{"formula": "monoclinic HfO₂", "sg": "P2₁/c, #14", "case": "Ba_Hf-S_O complex, net charge 0, at the O lattice position having 3 Hf atoms 2.04 to 2.14 Å away", "xc": "r²SCAN", "Bader atomic charge at a single O site (distance to defect centre: 3.9 Å) [e]": -1.33, "Bader atomic charge at a single O site (distance to defect centre: 4.3 Å) [e]": -1.35, "average Bader charge of 2 O atoms 4.8 Å from the defect center [e]": -1.33}
{"formula": "alpha-quartz SiO2", "sg": "P3221", "case": "Al on Si's site next to interstitial Cu, charge 0", "xc": "r²SCAN", "Bader atomic charge at a single O site (distance to defect centre: 3.3 Å) [e]": -1.60, "Bader atomic charge at a single O site (distance to defect centre: 3.4 Å) [e]": -1.64, "Bader atomic charge at a single Si site (distance to defect centre: 3.5 Å) [e]": 3.25, "Bader atomic charge at a single O site (distance to defect centre: 3.5 Å) [e]": -1.64, "Bader atomic charge at a single O site (distance to defect centre: 3.7 Å) [e]": -1.63, "Bader atomic charge at a single Si site (distance to defect centre: 3.8 Å) [e]": 3.25}